When the (110) facet of Ag5Al2 intermetallic in I4/mmm, No. 139 (10.8 Å film) is calculated with HSEsol, the theoretical band gap is 0.00 eV.

When a Ba2HgSbBi(100) slab in Cmc21, No. 36 (7.4 Å film) is calculated with GGA-PBEsol, the theoretical band gap is 0.58 eV.

We ran rev-vdW-DF2 on gold substituting for zinc (AuZn) in chalcopyrite zinc tin diarsenide (1 in 8) (remark: doubtful: it includes the strain energy of another functional's geometry) and found that its energy of substitution is 1.00 eV.

We ran r²SCAN on a neutral missing copper atom (VCu) (site 2 of 5) in AuCu7Sn8 intermetallic in P2/m, No. 10 (32-atom cell) and found that its mean radial shift ⟨Δr⟩ of the defect's first neighbours (negative if inward) is -0.073 Å and its displacement d_max of the most displaced host atom is 0.149 Å.

We ran mBEEF on the cesium bismuth fluoride Cs2BiF6 in Fm-3m, No. 225 (remark: doubtful: it includes the strain energy of another functional's geometry) and found that its E_form is -2.59 eV atom⁻¹.

We ran HSE on the sodium lutetium chloride Na3LuCl6 in R-3, No. 148 and found that its theoretical widest DOS gap near the Fermi level E_F is 6.889 eV and its theoretical energy of the lowest unoccupied state relative to the highest occupied state is 6.889 eV.

We ran GGA-PBEsol on LaAgGa2 in Cmcm and found that its electronic DOS in a window of about ±0.4 eV centered on the Fermi energy is 0.403 states/eV per atom, its Hill shear modulus is 44.04 GPa, its Hill Young's modulus E_H is 111.2 GPa, its ω_max(Γ) of the simulation cell is 211.9 cm-1, its Voigt-Reuss-Hill Poisson ratio ν_VRH is 0.263 and its polycrystalline P-wave velocity is 4.192 km/s.

When the (010) surface of Na5Cl4Br in C2/m (4.0 Å film) is calculated with HISS, the theoretical direct band gap is 6.037 eV.